Calculated properties

HSE06 on r²SCAN geometries predicts that a Ga atom (with a share of the trapped electrons; neighbours O at 1.84, 1.84 and 1.94 Å; nearest metal Ga at 2.60 Å; 2.92 Å from the defect) at an O vacancy holding one H (charge -1; as H on metal; the missing O was bonded to 1 In, 1 Ga and 1 Zn; nearest metals Zn at 2.0 Å, In at 2.1 Å, Ga at 2.2 Å, Ga at 2.6 Å and Ga at 2.9 Å) in am-InGaZnO$_{4}$ (remark: such values missed their lab check; a learned potential made the glass; it may ionize in a larger cell; metals trap two of the electrons, and in HSE06 such forms are almost never as stable as charge +1) has a quadrupole coupling C_Q of ⁷¹Ga of 27.0 MHz and a field-gradient asymmetry η of 0.87.
r²SCAN predicts that a Zn atom (bonded to 5 O; 2.91 Å from the defect) at an O vacancy holding one H (charge +1; as H on metal; the missing O was bonded to 2 Ga and 2 Zn; nearest metals Zn at 1.6 Å, Zn at 1.9 Å, Ga at 3.1 Å, Zn at 3.1 Å and Ga at 3.2 Å) in amorphous gallium-zinc oxide (1:1 Ga:Zn) (remark: not checked against measurements; a learned potential made the glass; includes a lasting rearrangement of the glass; without the cell's charged background, about 0.2 eV higher per unit of positive charge; with the core hole its sign may differ) has an initial-state Zn 1s binding-energy shift (relative to its element's mean in the defect-free film) of 0.17 eV and an initial-state Zn 1s binding-energy shift (relative to the same atom without the defect) of 0.22 eV.